crystal  method  nearest surface Al distance from adsorbate Rh [Å]  shortest Rh(adsorbate)–Rh(surface) bond length [Å]  d_Rh–C of the adsorbed species [Å]  longest intra-adsorbate Rh-P bond length [Å]  longest intra-adsorbate F-P bond length [Å]
Al/Rh-terminated RhAl(110) with adsorbed Rh(CH₃)(PF₃)₂  rev-vdW-DF2  2.49  2.82  2.20  2.20  1.59